{"compound": "gaseous MnO2Cl⁺", "system": "doublet, cation of: chlorodioxomanganese", "method": "ωB97X-D3(BJ)", "ZPVE [eV]": 0.147}
{"compound": "gaseous Mo(NtBu)Br⁻", "system": "triplet, anion of: bromo(tert-butylimido)molybdenum", "method": "ωB97X-D3(BJ)", "ZPVE [eV]": 3.457}
{"compound": "gaseous GaCl2(NC4H8)", "system": "name: dichloro(pyrrolidino)gallium", "method": "ωB97X-D3(BJ)", "ZPVE [eV]": 3.351}
{"compound": "gaseous ZnEt(OEt)", "system": "name: ethoxo(ethyl)zinc", "method": "ωB97X-D3(BJ)", "ZPVE [eV]": 3.678}
{"compound": "gaseous HfMe⁺", "system": "singlet, cation of: methylhafnium", "method": "ωB97X-D3(BJ)", "ZPVE [eV]": 0.899, "lowest harmonic frequency [cm^-1]": 380, "highest harmonic frequency ω_max [cm^-1]": 3105}
{"compound": "gaseous IrO(OH)2⁺", "system": "singlet, cation of: dihydroxooxoiridium", "method": "ωB97X-D3(BJ)", "ZPVE [eV]": 0.837, "lowest harmonic frequency [cm^-1]": 114, "highest harmonic frequency ω_max [cm^-1]": 3720}
{"compound": "gaseous V(SH)⁺", "system": "quartet, cation of: (sulfanyl)vanadium", "method": "ωB97X-D3(BJ)", "ZPVE [eV]": 0.229}
{"compound": "gaseous NiCpF⁻", "system": "doublet, anion of: (cyclopentadienyl)fluoronickel", "method": "ωB97X-D3(BJ)", "ZPVE [eV]": 2.274}
{"compound": "gaseous ZrCl3(NSi2H6)", "system": "name: trichloro(disilylamido)zirconium", "method": "ωB97X-D3(BJ)", "ZPVE [eV]": 1.679}
{"compound": "gaseous HfBr(NMe2)2⁺", "system": "singlet, cation of: bromobis(dimethylamido)hafnium", "method": "ωB97X-D3(BJ)", "ZPVE [eV]": 4.519}
{"compound": "gaseous MgF⁺", "system": "singlet, cation of: magnesium monofluoride", "method": "ωB97X-D3(BJ)", "ZPVE [eV]": 0.051, "harmonic frequency [cm^-1]": 817}
{"compound": "gaseous NbBr3⁺", "system": "doublet, cation of: niobium tribromide", "method": "ωB97X-D3(BJ)", "ZPVE [eV]": 0.078}
{"compound": "gaseous VCl4", "system": "name: vanadium tetrachloride", "method": "ωB97X-D3(BJ)", "ZPVE [eV]": 0.158, "lowest harmonic frequency [cm^-1]": 74, "highest harmonic frequency ω_max [cm^-1]": 537}
{"compound": "gaseous LuCl⁻", "system": "doublet, anion of: lutetium monochloride", "method": "ωB97X-D3(BJ)", "remark": "more diffuse functions might bind the anion more", "ZPVE [eV]": 0.019, "harmonic frequency [cm^-1]": 302}
{"compound": "gaseous B(AsH3)⁺", "system": "singlet, cation of: (arsine)boron", "method": "ωB97X-D3(BJ)", "ZPVE [eV]": 0.680, "lowest harmonic frequency [cm^-1]": 311, "highest harmonic frequency ω_max [cm^-1]": 2386}
{"compound": "gaseous Co(CO)3", "system": "name: tricarbonylcobalt", "method": "ωB97X-D3(BJ)", "ZPVE [eV]": 0.644, "lowest harmonic frequency [cm^-1]": 61, "highest harmonic frequency ω_max [cm^-1]": 2203}
{"compound": "gaseous Nb(NEt2)⁻", "system": "quartet, anion of: (diethylamido)niobium", "method": "ωB97X-D3(BJ)", "ZPVE [eV]": 3.751}
{"compound": "gaseous Ga(OSiH3)⁻", "system": "doublet, anion of: (siloxo)gallium", "method": "ωB97X-D3(BJ)", "remark": "more diffuse functions might bind the anion more; the ion is at best metastable", "ZPVE [eV]": 0.769, "lowest harmonic frequency [cm^-1]": 71, "highest harmonic frequency ω_max [cm^-1]": 2169}
{"compound": "gaseous RuFCl2", "system": "name: dichlorofluororuthenium", "method": "ωB97X-D3(BJ)", "ZPVE [eV]": 0.110}
{"compound": "gaseous OsO2F2⁻", "system": "doublet, anion of: difluorodioxoosmium", "method": "ωB97X-D3(BJ)", "ZPVE [eV]": 0.260, "lowest harmonic frequency [cm^-1]": 64, "highest harmonic frequency ω_max [cm^-1]": 1041}
{"compound": "gaseous BCl2(acac)⁻", "system": "doublet, anion of: (acetylacetonato)dichloroborane", "method": "ωB97X-D3(BJ)", "ZPVE [eV]": 3.233}
{"compound": "gaseous SiHMe", "system": "name: hydrido(methyl)silicon", "method": "ωB97X-D3(BJ)", "ZPVE [eV]": 1.146, "lowest harmonic frequency [cm^-1]": 145, "highest harmonic frequency ω_max [cm^-1]": 3148}
{"compound": "gaseous NbF5(OH2)", "system": "name: aquapentafluoroniobium", "method": "ωB97X-D3(BJ)", "ZPVE [eV]": 1.006}
{"compound": "gaseous SiEtF2⁺", "system": "singlet, cation of: ethyldifluorosilicon", "method": "ωB97X-D3(BJ)", "ZPVE [eV]": 1.966}
{"compound": "gaseous V(SiH3)Cl3⁻", "system": "triplet, anion of: trichloro(silyl)vanadium", "method": "ωB97X-D3(BJ)", "ZPVE [eV]": 0.753, "lowest harmonic frequency [cm^-1]": 68, "highest harmonic frequency ω_max [cm^-1]": 2150}
{"compound": "gaseous Sn(acac)⁺", "system": "singlet, cation of: (acetylacetonato)tin", "method": "ωB97X-D3(BJ)", "ZPVE [eV]": 3.083}
{"compound": "gaseous Hf(NMe2)⁺", "system": "singlet, cation of: (dimethylamido)hafnium", "method": "ωB97X-D3(BJ)", "ZPVE [eV]": 2.233}
{"compound": "gaseous SiH3(iBu)", "system": "name: isobutylsilane", "method": "ωB97X-D3(BJ)", "ZPVE [eV]": 4.026}
{"compound": "gaseous CoS⁻", "system": "quintet, anion of: cobalt monosulfide", "method": "ωB97X-D3(BJ)", "remark": "a ground state's spin is unsure", "ZPVE [eV]": 0.030, "harmonic frequency [cm^-1]": 479}
{"compound": "gaseous HfH(NMe2)3⁺", "system": "doublet, cation of: tris(dimethylamido)hydridohafnium", "method": "ωB97X-D3(BJ)", "ZPVE [eV]": 6.833}
{"compound": "gaseous ZrCpCl3⁺", "system": "doublet, cation of: trichloro(cyclopentadienyl)zirconium", "method": "ωB97X-D3(BJ)", "ZPVE [eV]": 2.360}
{"compound": "gaseous ScBr⁺", "system": "doublet, cation of: scandium monobromide", "method": "ωB97X-D3(BJ)", "ZPVE [eV]": 0.024, "harmonic frequency [cm^-1]": 383}